DFT results

Calculations on tetragonal Y4CS3 (I4/mmm, No. 139) with r2SCAN+SOC yield a formation energy of -1.93 eV per atom.
With DFT-r2SCAN, we obtain for monoclinic Mg3Zn2STe4 (Cm, No. 8) a formation energy of -0.94 eV per atom.
With DFT-PBEsol, we obtain for cubic VRuRhZn intermetallic (F-43m, No. 216) a formation energy of -0.36 eV per atom.
Calculations on tetragonal yttrium zinc silicide (Y4ZnSi3) (P4/mmm, No. 123) with DFT-HSE06 (remark: doubtful: it includes the strain energy of another functional's geometry) yield a formation energy of -0.49 eV per atom.
Calculations on tetragonal rubidium calcium magnesium arsenide (Rb2CaMgAs2) (P-4m2, No. 115) with DFT-r2SCAN yield a formation energy of -0.92 eV per atom.
Calculations on tetragonal TiMo2CN2 (I4mm, No. 107) with TM yield a formation energy of -0.66 eV per atom.
Calculations on NbWO4 (P2/m) with rVV10 yield a formation energy of -2.02 eV per atom.
With DFT-r2SCAN, we obtain for cubic lithium vanadium selenide (Li3VSe4) (P-43m, No. 215) a formation energy of -1.13 eV per atom.
With SCAN, we obtain for hexagonal molybdenum vanadium selenide (MoVSe4) (P-6m2, No. 187) (remark: doubtful: it includes the strain energy of another functional's geometry) a formation energy of -0.75 eV per atom.
Calculations on Li2AcInSe3S (Cm) with DFT-HSE06 yield a formation energy of -1.48 eV per atom.
Calculations on trigonal GeZr2S3Se3 (P3m1, No. 156) with DFT-HSE06 (remark: doubtful: it includes the strain energy of another functional's geometry) yield a formation energy of -1.13 eV per atom.
Calculations on Mg4ZrSnO8 (P2/m) with DFT-PBEsol yield a formation energy of -2.64 eV per atom.